Simulation summary

Ca2BiI (space group #141), H at an interstitial site by r2SCAN+rVV10, against HSE06's band edges -> donor ionisation energy (EC − ED) 0.89 eV, acceptor ionization energy 0.73 eV, ionisation energy of the defect's deepest level with respect to the closer band edge 0.73 eV
K2SiS3 (potassium metathiosilicate) (space group #12), P replacing S by r2SCAN, against HSE06's band edges -> donor ionisation energy (EC − ED) 2.68 eV, dopant acceptor level above the valence band maximum 1.80 eV, ionisation energy of the defect's deepest level with respect to the closer band edge 1.80 eV
K3BiO4 (space group #13), H at an interstitial site by r2SCAN+rVV10, against HSE06's band edges -> donor ionisation energy (EC − ED) 0.74 eV, ionisation energy of the defect's deepest level with respect to the closer band edge 0.74 eV
LiBa2CaBiI4 (space group #36), H at an interstitial site by r2SCAN, against HSE06's band edges -> donor ionisation energy (EC − ED) 0.69 eV, acceptor ionization energy 0.68 eV, ionisation energy of the defect's deepest level with respect to the closer band edge 0.68 eV, ΔE_form(H_i, q = +1, EF = E_VBM) for a H2 gas reservoir 0.67 eV
LaScS3 (space group #62), P replacing S by r2SCAN+rVV10, against HSE06's band edges -> donor ionisation energy (EC − ED) 1.67 eV, acceptor ionization energy 1.11 eV, ionisation energy of the defect's deepest level with respect to the closer band edge 1.11 eV
Li2SiS3 (space group #36), P replacing S by r2SCAN+rVV10, against HSE06's band edges -> donor ionisation energy (EC − ED) 3.21 eV, dopant acceptor level above the valence band maximum 1.72 eV, ionisation energy of the defect's deepest level with respect to the closer band edge 1.72 eV
NaLaSiSe4 (space group #4), H at an interstitial site by r2SCAN+rVV10, against HSE06's band edges -> donor ionisation energy (EC − ED) 1.45 eV, acceptor ionization energy 1.60 eV, ionisation energy of the defect's deepest level with respect to the closer band edge 1.45 eV
PbICl (lead chloride iodide) (space group #129), H at an interstitial site by r2SCAN+rVV10, against HSE06's band edges -> donor ionisation energy (EC − ED) 1.22 eV, acceptor level of interstitial hydrogen above the valence-band maximum 2.26 eV, ionisation energy of the defect's deepest level with respect to the closer band edge 1.22 eV